DFT results

Ba(N3)Br (P4/nmm) by r2SCAN meta-GGA -> E_form -0.93 eV/atom
β-tin difluoride by DD-r2SCANH with spin-orbit coupling -> energy by which the lowest direct gap exceeds the band gap with the DD-r2SCANH functional 0.68 eV
BePt2 (Pnma, no. 62) by r2SCAN meta-GGA -> total magnetic moment per atom 0.00 μB per atom
BiTlGe2Se6 (P1, no. 1) by r2SCAN+rVV10 -> mean atomic volume 28.8 Å³/atom